When a Zn atom (bonded to 4 O; 3.86 Å from the defect) at interstitial H (charge +1; as a hydroxyl; nearest metals In at 2.4 Å, In at 2.6 Å, Ga at 2.9 Å, In at 3.0 Å and Ga at 3.1 Å) in non-crystalline InGaZnO4 is calculated with LAK on r²SCAN geometries (remark: such values missed their lab check; a learned potential made the glass), the ⁶⁷Zn quadrupole coupling C_Q (eQV_zz/h) is 16.4 MHz.